{"compound": "tetragonal BaTiO3", "space_group": "P4mm", "system": "Ti-site Li", "method": "DFT (r2SCAN)", "remark": "the perfect host is probably unstable at 0 K; this charge state isn't settled", "local magnetic moment on the Li atom in charge state 0, within its PAW sphere [μ_B]": 0.00}